{"compound": "SnCdAs2", "space_group": "P-4m2, No. 115", "system": "Se_As, 1 out of 16", "method": "vdW-DF2", "calculated gap between filled and empty levels [eV]": 0.000}
{"compound": "UCs2I5Br", "space_group": "I4mm, No. 107", "method": "rMS-RPBEl", "magnetic moment [μB/atom]": 0.22}
{"compound": "CoRh", "space_group": "P-3m1, No. 164", "system": "(10-10) face, 11.3 Å thick layer", "method": "DFT-PBEsol", "calculated band gap [eV]": 0.00}
{"compound": "La5CaS8", "space_group": "I-4, No. 82", "system": "Sr_La (site 1 of 2), 1 out of 10", "method": "mBEEF", "density of states within about 0.4 eV of the Fermi level [states/eV per atom]": 0.553}